{"formula": "Si2Ti", "sg": "Fddd", "case": "unsupported 1.07-nm-thick nanosheet with (001) faces, made, a < b < c setting, 5 atomic layers thick, ordered H adlayer on the top surface at 5.1 atoms/nm², T = 300 K, transport along [1-10]", "xc": "RPBE on rescaled r2SCAN geometries", "remark": "not checked against measurements", "conductance per unit width in the ballistic limit [G₀/nm]": 4.63, "G_ballistic/A [×10¹⁵ S/m²]": 0.333, "ballistic conductance per unit area relative to bulk": 0.543, "σ/σ_bulk (same constant τ)": 0.287}
{"formula": "RuAl", "sg": "Pm-3m", "case": "free-standing 1.94 nm thick (100) film, 13 atomic layers, both faces Al-terminated, 300 K, current along [010]", "xc": "r²SCAN", "remark": "not checked against measurements", "width-normalised ballistic conductance for a chemical potential shift of -0.2 eV [G₀/nm]": 29.7, "width-normalised ballistic conductance for a chemical potential shift of -0.1 eV [G₀/nm]": 27.1, "width-normalised ballistic conductance for a chemical potential shift of +0.1 eV [G₀/nm]": 22.9, "width-normalised ballistic conductance for a chemical potential shift of +0.2 eV [G₀/nm]": 19.8}
{"formula": "W", "sg": "Im-3m", "case": "free-standing 0.67 nm thick (110) film, 3 atomic layers, with 7 O atoms/nm² adsorbed in an ordered layer on the top face, 300 K, current along [1-1-1]", "xc": "PBEsol on rescaled r2SCAN geometries", "remark": "not checked against measurements", "conductance per unit width in the ballistic limit [G₀/nm]": 8.34, "G_ballistic/A [×10¹⁵ S/m²]": 0.965, "ballistic conductance per unit area relative to bulk": 1.01, "σ/σ_bulk (same constant τ)": 0.573, "ballistic conductance normalized to the clean-film value in the same crystallographic direction": 0.649}
{"formula": "Pt", "sg": "Fm-3m", "case": "unsupported 0.69-nm-thick nanosheet with (110) faces, made, 5 monolayers, 300 K, transport along [001]", "xc": "r2SCAN on rescaled PBEsol geometries", "remark": "not checked against measurements", "width-normalised ballistic conductance for a chemical potential shift of -0.2 eV [G₀/nm]": 14.7, "width-normalised ballistic conductance for a chemical potential shift of -0.1 eV [G₀/nm]": 15.9, "width-normalised ballistic conductance for a chemical potential shift of +0.1 eV [G₀/nm]": 13.2, "width-normalised ballistic conductance for a chemical potential shift of +0.2 eV [G₀/nm]": 11.6}
{"formula": "CW", "sg": "P-6m2", "case": "unsupported 1.85-nm-thick nanosheet with (0001) faces, made, 13 atomic layers thick, W-terminated top and bottom, current in the [1-100] direction at 300 K", "xc": "r²SCAN", "remark": "not checked against measurements", "width-normalised ballistic conductance for a chemical potential shift of -0.2 eV [G₀/nm]": 9.38, "width-normalised ballistic conductance for a chemical potential shift of -0.1 eV [G₀/nm]": 8.39, "width-normalised ballistic conductance for a chemical potential shift of +0.1 eV [G₀/nm]": 7.25, "width-normalised ballistic conductance for a chemical potential shift of +0.2 eV [G₀/nm]": 6.58}
{"formula": "TiN", "sg": "Fm-3m", "case": "free-standing 1.06 nm thick (100) film, 5 atomic layers, 300 K, current along [011]", "xc": "PBEsol on rescaled r2SCAN geometries", "remark": "not checked against measurements", "width-normalised ballistic conductance for a chemical potential shift of -0.2 eV [G₀/nm]": 16.4, "width-normalised ballistic conductance for a chemical potential shift of -0.1 eV [G₀/nm]": 17.0, "width-normalised ballistic conductance for a chemical potential shift of +0.1 eV [G₀/nm]": 17.4, "width-normalised ballistic conductance for a chemical potential shift of +0.2 eV [G₀/nm]": 17.4}
{"formula": "IrAl", "sg": "Pm-3m", "case": "free-standing 2.96 nm thick (110) film, 14 atomic layers, 300 K, current along [001]", "xc": "r²SCAN", "remark": "not checked against measurements", "width-normalised ballistic conductance for a chemical potential shift of -0.2 eV [G₀/nm]": 16.6, "width-normalised ballistic conductance for a chemical potential shift of -0.1 eV [G₀/nm]": 16.1, "width-normalised ballistic conductance for a chemical potential shift of +0.1 eV [G₀/nm]": 15.2, "width-normalised ballistic conductance for a chemical potential shift of +0.2 eV [G₀/nm]": 15.7}
{"formula": "Ta", "sg": "Im-3m", "case": "free-standing 2.98 nm thick (100) film, 18 atomic layers, 300 K, current along [011]", "xc": "r²SCAN", "remark": "not checked against measurements", "conductance per unit width in the ballistic limit [G₀/nm]": 49.5, "G_ballistic/A [×10¹⁵ S/m²]": 1.29, "ballistic conductance per unit area relative to bulk": 0.757, "σ/σ_bulk (same constant τ)": 0.666}